First-principles data

## FeCo5 (#65), (010) face, 15.8 Å film
HSE06 hybrid DFT results
mean density of states in a window of roughly ±0.2 eV centred on EF: 0.351 states/eV per atom
maximum spin magnetic moment on a single atom: 3.308 μ_B

## Y3Ru2In (#123), (110) face, 9.7 Å film
HSE06 hybrid DFT results
calculated electronic band gap: 0.00 eV